Calculated properties

GaInO (#14) by r2SCAN -> ΔE_f -1.17 eV/atom
Cr3ScAs3 (#156) by r2SCAN+rVV10 -> ΔE_f -0.64 eV/atom
Ru7C (P-3m1) by r2SCAN -> ΔE_f 0.07 eV/atom
CrBi2SbS6 (#11) by r2SCAN+rVV10 -> ΔE_f -0.55 eV/atom